| Compound | Symmetry | System | Method | Mean radial displacement of the defect's first coordination shell (positive outward) [angstrom] | Displacement d_max of the most displaced host atom [angstrom] |
|---|---|---|---|---|---|
| Ti2SiGe | Pmmm | neutral Ti vacancy (site 2 of 2), 32-atom cell | PBEsol | -0.056 | 0.134 |
| Tl5RbCl5Br | Pmmm | neutral Cl vacancy (site 1 of 3), 24-atom cell | PBE | -0.062 | 0.095 |
| Cd1 O3 Zn2 | Cm | neutral zinc antisite on the cadmium site (ZnCd) (site 2 of 2), 36 atoms/cell | PBEsol | -0.183 | 0.195 |
| LiHg | R-3m | neutral Hg vacancy, 32-atom cell | PBEsol | -0.039 | 0.061 |
| Ge3N4 | P31c | neutral N vacancy (site 4 of 4), 28-atom cell | r2SCAN | -0.083 | 0.083 |
| C11b NbSi2 | I4/mmm | neutral Si-on-Nb antisite, 27-atom cell | PBEsol | 0.071 | 0.094 |
| As₂S₃ (arsenious sulfide) | C2/m | neutral vacant arsenic site (VAs) (3-fold site), 30 atoms/cell | PBE+D3(BJ) | 0.085 | 0.272 |
| Li1 Na2 O6 Rh3 | C2/m | neutral rhodium antisite on the sodium site (RhNa), 36 atoms/cell | r2SCAN | -0.013 | 0.101 |